Calculated properties

## monoclinic WSn2S6 (C2/m, no. 12), +2% uniaxial deformation along [010]
MS-B86bl results
N(E) within ~0.2 eV of EF: 0.473 states/eV per atom

## ZnGa2SeTe3 (P1), P1 order with 50% unlike pairs
hybrid DFT (HSE06) results
calculated energy gap: 1.85 eV

## orthorhombic Ag5Au3 (Amm2, no. 38)
EAM (force field) results
lowest q = 0 optical phonon frequency ν_opt (minus sign if imaginary): 57.82 cm-1

## tetragonal Al2Co5Ni (I4/mmm, no. 139)
PET-OMat-S (machine-learned potential) results
polycrystalline shear modulus in the Voigt-Reuss-Hill approximation: 44.16 GPa
isotropic Young's modulus in the Voigt–Reuss–Hill (VRH) scheme: 122.0 GPa
elastic stiffness coefficient c11: 271.3 GPa
elastic stiffness coefficient c12: 92.30 GPa
elastic stiffness coefficient c13: 154.1 GPa
elastic stiffness coefficient c33: 194.3 GPa

## Sn2GePb (I-42d), +1.5% uniaxial strain along [001]
SevenNet-0 (machine-learned potential) results
average volume per atom: 35.8 Å³ per atom

## monoclinic TiVSn2S8 (P2/m, no. 10)
DFT-LDA results
magnetization M: 0.06 Bohr magnetons per atom

## Hf4C2AsS (P-6m2)
PET-OMat-S (machine-learned potential) results
average volume per atom: 15.4 Å³ per atom

## C4H9NO4Se (Pc), at 1 GPa
rVV10 results
average volume per atom: 9.3 Å³ per atom

## Sc4In3N7 (I4/mmm), -1% biaxial strain in the (001) plane
DFT (r2SCAN) results
calculated energy gap: 0.82 eV

## Sn5PbSe8 (C2/m)
DFT-LDA results
N(E) within ~0.4 eV of EF: 0.477 states/eV per atom

## Mo2CrRuN4 (P-3m1), P-3m1 order with 18% unlike pairs
rMS-RPBEl results
N(E) within ~0.4 eV of EF: 0.666 states/eV per atom

## Sc3Ni4Zn2 (C2/m)
DFT (r2SCAN) results
average volume per atom: 14.6 Å³ per atom

## Hg4ZnSeTe4 (R3m)
DFT (r2SCAN) results
density ρ: 7.343 g/cc
average nearest-neighbor distance ⟨dNN⟩: 2.737 Å
a: 4.532 Å
cell parameter along the c axis: 55.56 Å
mean bond length between the Hg site and its 4 nearest neighbours: 2.796 Å

## orthorhombic Ru4NiCu3Al8 (Amm2, no. 38), +1% (010) biaxial strain
DFT (PBEsol) results
average volume per atom: 13.1 Å³ per atom

## orthorhombic PbHg2STe2 (Imm2, no. 44)
revM11 results
calculated lowest direct band-gap energy E_dir: 5.086 eV

## trigonal Pb2NiF6 (P-3m1, no. 164), same cell size and shape as Ba2NiF6
hybrid DFT (HSE06) results
average nearest-neighbor distance ⟨dNN⟩: 2.102 Å
mean bond length between the Pb site and its 12 nearest neighbours: 2.830 Å